DFT results

According to spin-polarized r²SCAN+rVV10 on geometries relaxed without spin, a Pca2_1 Hf0.5Zr0.5O2(001) ferroelectric capacitor with RuAl(110) top and bottom electrodes in short circuit (8 cation planes thick, ordered alloy, CsCl-type RuAl strained to fit the film, abrupt single-domain model, polarization counted from cubic fluorite, with 1/2 O added and 1/2 H added for each outermost cation at its top interface, at the bottom electrode) (remark: the same calculation in r2SCAN+rVV10 missed its lab check; includes any change in the interface's bonding) has a change in the electron barrier on polarization switching (pointing away from the electrode minus toward it) of -0.09 eV.
According to TASK on r²SCAN+rVV10 geometries, a short-circuited TiN(111)/Hf0.5Zr0.5O2(001)/TiN(111) capacitor with a polar Pca2_1 film and Ti-terminated electrodes (8 cation planes thick, ordered alloy, rock-salt TiN strained to fit the film, abrupt single-domain model, polarization counted from cubic fluorite, with 1/2 H added for each outermost cation at its top interface, at the top electrode) (remark: the same calculation in r2SCAN+rVV10 missed its lab check; includes any change in the interface's bonding) has a change in the electron barrier on polarization switching (pointing away from the electrode minus toward it) of -0.55 eV.
At the LDA on r²SCAN+rVV10 geometries level, a shorted capacitor of polar (Pca21) HfO2 (001) between N-ended TaN(111) electrodes (8 cation planes thick, rock-salt TaN strained to fit the film, abrupt single-domain model, polarization counted from cubic fluorite) (remark: the same calculation in r2SCAN+rVV10 missed its lab check; an electrode reconstructed; includes any change in the interface's bonding) shows a change in the electron barrier on polarization switching (pointing away from the electrode minus toward it) of -1.89 eV.
At the LDA on r²SCAN+rVV10 geometries level, a shorted FeCAP made of (111)-oriented Pca21 Hf0.5Zr0.5O2 and Ru(0001) electrodes (6 cation planes thick, ordered alloy, hcp Ru strained to fit the film, abrupt single-domain model, polarization counted from cubic fluorite, with Pt in place of the metal of the electrode's first plane at its top interface, at the top electrode) (remark: the same calculation in r2SCAN+rVV10 missed its lab check; includes any change in the interface's bonding) shows a change in the electron barrier on polarization switching (pointing away from the electrode minus toward it) of 0.22 eV.